Computed values

Calculations on MnCu₄Zn₃ (space group R-3m) with r2SCAN+SOC yield a magnetic anisotropy constant K of -0.20 MJ/m³ and a MCA energy of -0.13 meV per magnetic atom.
With r2SCAN+SOC, we obtain for TaMn3Rh4 (space group P4/mmm) a magnetic anisotropy constant K of 0.23 MJ/m³, a MCA energy of 0.056 meV per magnetic atom, a magnetocrystalline anisotropy field μ₀H_A of 0.41 T, a dimensionless magnetic hardness (κ) of 0.38 and a theoretical maximum energy product of 329 kJ/m³.
Calculations on Co₂Zn (space group I4/mmm) with r2SCAN+SOC yield a magnetic anisotropy constant K of 0.16 MJ/m³, a MCA energy of 0.017 meV per magnetic atom, a magnetocrystalline anisotropy field μ₀H_A of 0.37 T, a dimensionless magnetic hardness (κ) of 0.41 and a theoretical maximum energy product of 213 kJ/m³.
Calculations on Ba2ZrTcO6 (space group Fm-3m) with r2SCAN+SOC yield a magnetic anisotropy constant K of 0.11 MJ/m³ and a MCA energy of 0.099 meV per magnetic atom.